{"compound": "cubic ZnAl2O4 (100)/cubic InP (100) interface, lattice match 2", "method": "r2SCAN+rVV10 with HSE06 band edges", "valence offset (film less substrate) [eV]": -2.66, "conduction offset (film less substrate) [eV]": 2.00}
{"compound": "monoclinic SrNb2O6 (010)/cubic SrTiO3 (110) interface", "method": "r2SCAN+rVV10", "work of separation [J/m²]": 2.08, "shortest distance across [Å]": 2.01, "interface dipole [eV]": -0.167}
{"compound": "P42/mnm RuO2(101) on Pnma MgB4(001)", "method": "r2SCAN+rVV10", "remark": "this method failed a lab check: work of separation", "work of separation [J/m²]": 3.81}
{"compound": "Pnma TiSi(110) on R-3m KBiS2(10-14)", "method": "r2SCAN+rVV10", "shortest distance across [Å]": 2.20, "interface dipole [eV]": 0.780}
{"compound": "Fm-3m Rh2P(100) on P21/m HfTe3(001)", "method": "r2SCAN+rVV10", "work of separation [J/m²]": 2.27, "shortest distance across [Å]": 2.55, "contact potential [eV]": -0.330}
{"compound": "titanium aluminum nitride Ti2AlN", "space_group": "P6_3/mmc, No. 194", "method": "DFT-r2SCAN", "formation energy [eV/atom]": -1.29}
{"compound": "cubic ZnSe (100)/cubic MgS (100) interface", "method": "r2SCAN+rVV10 with HSE06 band edges", "valence offset (film less substrate) [eV]": 0.948, "conduction offset (film less substrate) [eV]": -0.545}
{"compound": "Nb7B6C3", "space_group": "Cmmm, No. 65", "method": "DFT-r2SCAN", "magnetic moment [μB/atom]": 0.00}
{"compound": "1L-MoSTe/1L-ZrS2", "method": "HSE06 with r2SCAN's spin-orbit shift", "remark": "unreliable, as it has next to no gap", "calculated lower sheet's gap [eV]": 1.98, "calculated upper sheet's gap [eV]": 1.49}
{"compound": "ZrSe2 on WTeS", "method": "HSE06 with r2SCAN's spin-orbit shift", "calculated lower sheet's gap [eV]": 1.65, "calculated upper sheet's gap [eV]": 1.08}
{"compound": "cubic BaO (100)/orthorhombic Sb2Se3 (100) interface", "method": "r2SCAN+rVV10", "work of separation [J/m²]": 0.313, "shortest distance across [Å]": 3.32, "interface dipole [eV]": -0.807}
{"compound": "Au(111) on TiO2-ended SrTiO3(001) (cubic perovskite structure)", "method": "r2SCAN+rVV10", "spacing [Å]": 2.54}
{"compound": "cubic LaZn (110)/cubic La2Hf2O7 (110) interface", "method": "r2SCAN+rVV10", "remark": "this method failed a lab check: work of separation", "work of separation [J/m²]": 1.12}
{"compound": "bcc W (110)/orthorhombic Pb3O4 (110) interface", "method": "r2SCAN+rVV10", "shortest distance across [Å]": 1.79, "interface dipole [eV]": 0.952}
{"compound": "Cmcm Y3Ge4(001) on R3m MoS2(0001)", "method": "r2SCAN+rVV10 with HSE06 band edges", "remark": "this method failed a lab check: a barrier's change between two metals on one substrate", "electron barrier [eV]": 0.336, "hole barrier [eV]": 1.07}
{"compound": "P-6m2 TaN(10-10) on Pnma CaZrO3(010)", "method": "r2SCAN+rVV10 with HSE06 band edges", "remark": "this method failed a lab check: a barrier's change between two metals on one substrate", "electron barrier [eV]": 2.55, "hole barrier [eV]": 3.08}
{"compound": "PtSi on an amorphous HfO2 substrate", "method": "r2SCAN with HSE06 band edges", "remark": "a learned potential made the glass; doubtful", "hole barrier [eV]": 3.88}
{"compound": "AlxGa1−xN (x = 0.1875)/In0.1875Al0.625Ga0.1875N, strained to Al0.1875Ga0.8125N (0001)", "method": "HSE06 + spin-orbit coupling", "electron barrier from the first layer into the second [eV]": -0.0513, "calculated first layer's gap [eV]": 3.60, "calculated second layer's gap [eV]": 3.68}
{"compound": "1L-MoSeS/1L-MoTe2", "method": "HSE06 with r2SCAN's spin-orbit shift", "calculated lower sheet's gap [eV]": 1.37, "calculated upper sheet's gap [eV]": 1.94}
{"compound": "cubic LaZn (110)/half-Heusler HoAuSn (110) interface", "method": "r2SCAN+rVV10", "remark": "this method failed a lab check: work of separation", "work of separation [J/m²]": 2.18}
{"compound": "cubic LaRh2 (100) on top of tetragonal Sr2TiO4 (001)", "method": "r2SCAN+rVV10 with HSE06 band edges", "remark": "this method failed a lab check: a barrier's change between two metals on one substrate", "electron barrier [eV]": 0.276, "hole barrier [eV]": 3.26}
{"compound": "InxGa1−xN (x = 0.0625)/In0.25Al0.1875Ga0.5625N, strained to GaN (0001)", "method": "HSE06 + spin-orbit coupling", "electron barrier from the first layer into the second [eV]": -0.280, "calculated first layer's gap [eV]": 2.96, "calculated second layer's gap [eV]": 2.68}
{"compound": "ZnxCd1−xSe (x = 0.375)/Hg0.125Zn0.5625Cd0.1875Mg0.125Se0.6875Te0.3125, strained to InP (001)", "method": "HSE06 + spin-orbit coupling", "electron barrier from the first layer into the second [eV]": 0.214, "hole barrier from the first layer into the second [eV]": -0.420, "calculated first layer's gap [eV]": 1.62, "calculated second layer's gap [eV]": 1.41}
{"compound": "trigonal CaI2 (0001)/hexagonal Na3As (0001) interface", "method": "r2SCAN+rVV10", "work of separation [J/m²]": 0.186, "shortest distance across [Å]": 3.42, "interface dipole [eV]": 0.349}